DFT results

compound & space group & case & method & remark & ΔEf [eV] \\
\hline
Rb2TcF6 & P-3m1 & neutral fluorine vacancy (V_F), supercell size: 27 atoms, reference: pure elements & r2SCAN+D3(BJ) & - & 4.68 \\
Mg2Cd2SeTe3 & R3m & neutral Te vacancy (site 3 of 3), 32-atom cell, from the pure elements & r2SCAN+SOC & doubtful: it includes the strain energy of another functional's geometry & 3.00 \\
BaH2Cu3V2O10 & C2/m & neutral V-on-Cu antisite (2-fold site), 36-atom cell, from the pure elements & HSE06 & not the ground state; doubtful: it includes the strain energy of another functional's geometry & -3.92 \\
ScIn6GaN8 & Pm & neutral indium vacancy (V_In) (site 5 of 6), supercell size: 32 atoms, reference: pure elements & r²SCAN & - & 6.42 \\
Zn2SeTe & R3m & neutral tellurium-on-zinc antisite defect (Te_Zn) (next to 3 Se and 1 Te), supercell size: 28 atoms, reference: pure elements & r²SCAN & - & 3.24 \\
CaPbTi2O6 & Amm2 & neutral Ti vacancy, 30-atom cell, from the pure elements & HSE06 & - & 14.17 \\
W3Ge & Pm-3n & neutral hydrogen interstitial (H_i), W-rich limit, 32-atom supercell & PET-OMat-S (machine-learned potential) & - & 1.12 \\
HgZn3STe3 & P3m1 & neutral zinc-on-tellurium antisite defect (Zn_Te) (next to 4 Zn), supercell size: 32 atoms, reference: pure elements & MS0 & doubtful: it includes the strain energy of another functional's geometry & 3.16 \\
NbSnPt2S8 & C2/m & neutral Sn-on-Pt antisite, 24-atom cell, from the pure elements & optB88-vdW & doubtful: the cells may differ in a second way, such as a distortion that only some of them made, so their differences needn't come from the stated change & 0.01 \\
CaZn2AlSi & I-4m2 & neutral Zn-on-Al antisite, 25-atom cell, from the pure elements & PET-OMAD-S (machine-learned potential) & - & 0.08 \\
Ag12Ga3Sn & P4/mmm & neutral silver vacancy (V_Ag) (site 2 of 5), supercell size: 32 atoms, reference: pure elements & PET-OMat-S (machine-learned potential) & - & 0.41 \\
Co5Ge & Cmmm & neutral cobalt vacancy (V_Co) (site 1 of 3), Co-rich limit, 36-atom supercell & r2SCAN+rVV10 & doubtful: it includes the strain energy of another functional's geometry & 0.90 \\
W2Ru5Co & Amm2 & neutral O interstitial, 32-atom cell, from the pure elements & PBEsol & - & 0.15 \\
MnWN2 & P63/mmc & neutral N vacancy, 32-atom cell, from the pure elements & r²SCAN & doubtful & 2.74 \\
TiPtS4 & P-3m1 & neutral titanium-on-platinum antisite defect (Ti_Pt), supercell size: 24 atoms, reference: pure elements & rev-vdW-DF2 & - & -2.42 \\
Al3As2Sb & Pm & neutral arsenic vacancy (V_As) (site 1 of 4), supercell size: 48 atoms, reference: pure elements & PBEsol & - & 3.47 \\
Y8ZnP3Te4 & R-3m & neutral phosphorus self-interstitial (P_i), supercell size: 32 atoms, reference: pure elements & HSE06 & doubtful: it includes the strain energy of another functional's geometry & -1.14 \\
SrLaAsS & R3m & neutral La-on-Sr antisite, 28-atom cell, from the pure elements & r²SCAN & - & -0.35 \\
Zr6PdSn2 & P31m & neutral tin vacancy (V_Sn), supercell size: 27 atoms, reference: pure elements & r²SCAN & - & 3.91 \\
BaCrP2O7 & P-1 & neutral O vacancy (site 3 of 7), 44-atom cell, from the pure elements & PBEsol & - & 4.06 \\
Ir3Ni & P4/mmm & neutral nickel vacancy (V_Ni), Ir-rich limit, 32-atom supercell & PET-OMat-S (machine-learned potential) & - & 1.80 \\
TiWN2 & P3m1 & neutral nitrogen vacancy (V_N) (next to 4 W), supercell size: 32 atoms, reference: pure elements & HSE06 & doubtful: it includes the strain energy of another functional's geometry & 0.95 \\
Rh2Ga2Ge & P-3m1 & neutral hydrogen interstitial (H_i), supercell size: 30 atoms, reference: pure elements & HSE06 & doubtful: it includes the strain energy of another functional's geometry & 0.24 \\
GaAl6PAs6 & R3m & neutral aluminum vacancy (V_Al) (site 3 of 6), supercell size: 42 atoms, reference: pure elements & r²SCAN & - & 4.62 \\